Calculated properties

[r²SCAN's bands fitted to HSE06's (with spin-orbit coupling)] BaLi2SiTe4 (space group I-42m, tetragonal), temperature: 300, bands: hse06, doping: 19: bandgap of the input band structure (HSE06 with spin-orbit coupling, negative if the bands overlap) = 1.34 eV